First-principles data

crystal & symmetry & case & functional & remark & result \\
\hline
AlTiW2O8(010) slab & #2 & terminated by 2 O over AlTiO2, from the bulk band edges & r2SCAN+U & - & E$_{vac}$ − E$_{VBM}$ 4.72 eV \\
monoclinic Tl$_2$HfSe$_3$ & P2$_1$/m & H interstitial, under the most favorable growth conditions for the defect & r2SCAN+rVV10 with HSE06 band edges & - & formation energy ΔE$_f$ with the Fermi level at the center of the bandgap 1.45 eV \\
monoclinic RaCl$_4$ & C2/m & - & r2SCAN+rVV10 & - & heat of formation -1.83 eV/atom \\
monoclinic Y$_2$Mo$_4$O$_{15}$(100) & P2$_1$/c & terminated by a half-occupied layer of O over O and MoO & r2SCAN meta-GGA & - & surface energy 0.41 J m⁻² \\
tetragonal CoF$_2$(110) & P4$_2$/mnm & terminated by F over Co$_2$F$_2$, from the bulk band edges & r2SCAN+U & - & E$_{vac}$ − E$_{VBM}$ 7.56 eV \\
cubic spinel ZnIn$_2$O$_4$ & - & antisite Zn on the In sublattice & r2SCAN with HSE06 band edges & - & (0/-) CTL above the VBM 1.29 eV; (0/-) CTL below the CBM 1.66 eV \\
fluorite CaF$_2$ & - & complex of a La-on-Ca substitution and an Y-on-Ca substitution & PBE0 & the host may rearrange around La_Ca–Y_Ca(0) & (+/0) CTL above the VBM 8.34 eV \\
cubic CuSbF$_6$(111) & Fm-3m & terminated by a half-occupied layer of Cu over 3 F & r2SCAN meta-GGA & - & directionally averaged tensile surface stress -0.3 N/m \\
In4As3P & P-43m & self-trapped electron & r2SCAN+rVV10 & no self-trapped carrier was found & energy gain of the trapped state over the delocalized state 0.00 eV \\
hexagonal SrRh$_6$SiAs$_3$(10-10) & P-6m2 & terminated by Rh over 2 Rh & r2SCAN meta-GGA & - & work function Φ 4.70 eV \\
Nb$_3$Te$_{0.5}$Pb$_{0.5}$ & Pm-3n & chemically disordered alloy & r2SCAN meta-GGA & - & ⟨d$_{NN}$(Nb–Te)⟩ 2.95 Å; ⟨d$_{NN}$(Nb–Pb)⟩ 2.98 Å \\
monoclinic LaP$_5$(010) & P2$_1$/m & terminated by 2 P over P, from the bulk band edges & HSE06 hybrid DFT & - & electron affinity (EA) 4.50 eV \\
inverse Heusler Fe$_2$NiGa(111) & - & terminated by a half-occupied layer of Fe over Fe and Ni & r2SCAN meta-GGA & - & work function Φ 3.78 eV \\
orthorhombic AgAlTeSe & I2$_1$2$_1$2$_1$ & H interstitial, under the most favorable growth conditions for the defect & r2SCAN+rVV10 with HSE06 band edges & - & formation energy ΔE$_f$ with the Fermi level at the center of the bandgap 1.76 eV \\
beta-brass (CuZn) & - & dilute Sn impurity & r2SCAN meta-GGA & it replaces Zn & enthalpy of dissolution per solute atom at saturation 0.72 eV; volume change 9.5 Å³ per solute atom \\
hexagonal Fe(IO$_3$)$_3$(11-20) & P6$_3$ & terminated by a half-occupied layer of Fe over O & r2SCAN meta-GGA & - & outward relaxation of surface Fe atoms relative to the slab center -0.87 Å \\
triclinic BiZn$_2$VO$_6$(010) & P-1 & terminated by O over ZnO, from the bulk band edges & r2SCAN meta-GGA & - & electron affinity (EA) 4.32 eV \\
tetragonal CaFeIrSi$_2$ & I-4m2 & neutral Si vacancy, Si-rich conditions & r2SCAN meta-GGA & - & E$_{form}$ 2.77 eV \\
GeSi7 & P-43m & Sb on Ge's site & r2SCAN with HSE06 band edges & - & (+/0) CTL above the VBM 0.94 eV; (+/0) CTL below the CBM 0.03 eV \\
monoclinic Ge$_3$Se$_4$(001) & C2/m & terminated by a half-occupied layer of Se over Ge & r2SCAN meta-GGA & - & work function Φ 5.19 eV \\
MgZnSe2 & Pmc21 & interstitial Se & HSE06 hybrid DFT & further charges may be stable & (0/2-) CTL above the VBM 2.81 eV; (0/2-) CTL below the CBM 0.19 eV \\
double perovskite Ba$_2$YSbO$_6$ & - & Si-on-Sb substitution & r2SCAN with HSE06 band edges & further charges may be stable & luminescence band width at 300 K for capture of an electron by the defect with charge 0 0.70 eV \\
pentahydroborite (CaB$_2$O(OH)$_6$·2H$_2$O) & - & (011) surface, terminated by H over H, from the bulk band edges & r2SCAN+rVV10 & - & E$_{vac}$ − E$_{VBM}$ 6.48 eV \\
rhombohedral ScRhF$_6$ & R-3 & F vacancy & r2SCAN with HSE06 band edges & - & number of unpaired electrons in the +1 charge state 0.00; number of unpaired electrons in the 0 charge state 1; number of unpaired electrons in the -1 charge state 0.00 \\
trigonal Tl$_2$TiF$_6$(01-11) & P-3m1 & terminated by 2 F over F, from the bulk band edges & r2SCAN meta-GGA & - & electron affinity (EA) 4.14 eV \\
monoclinic Ag$_2$Ti$_4$O$_9$ & C2/m & F-on-O substitution, 4i position, fractional coordinates 0.48, 0, 0.14 & HSE06 hybrid DFT & further charges may be stable & (+/0) CTL above the VBM 2.52 eV; (+/0) CTL below the CBM 0.65 eV \\
Ir$_{0.5}$Rh$_{0.5}$O$_2$ & P4$_2$/mnm & chemically disordered alloy & r2SCAN meta-GGA & - & site-averaged size of the atomic-sphere spin moment on iridium 0.08 μ_B; site-averaged size of the atomic-sphere spin moment on rhodium 0.10 μ_B \\
D03 Fe$_3$Ga(100) & Fm-3m & terminated by a half-occupied layer of Fe over FeGa & r2SCAN meta-GGA & - & directionally averaged tensile surface stress 1.3 N/m \\
LiYGa4 & P-6m2 & (10-10) surface, ending in LiY over 2 Ga & r2SCAN meta-GGA & - & work function Φ 2.64 eV \\
hexagonal YZn$_3$N$_3$ & P6$_3$/mmc & Zr-on-Y substitution & r2SCAN with HSE06 band edges & - & (+/0) CTL above the VBM 1.84 eV; (+/0) CTL below the CBM 0.01 eV \\
monoclinic LiPrO$_2$ & P2$_1$/c & Li vacancy & r2SCAN with HSE06 band edges & further charges may be stable; 4f levels left out & (0/-) CTL above the VBM 0.77 eV; (0/-) CTL below the CBM 4.19 eV \\
monoclinic Ag$_2$SO$_3$ & P2$_1$/c & F-on-O substitution, Wyckoff position 4e at (0.35, 0.22, 0.78) & HSE06 hybrid DFT & - & (+/0) CTL above the VBM 1.97 eV; (+/0) CTL below the CBM 1.54 eV; (0/-) CTL above the VBM 1.98 eV; (0/-) CTL below the CBM 1.53 eV \\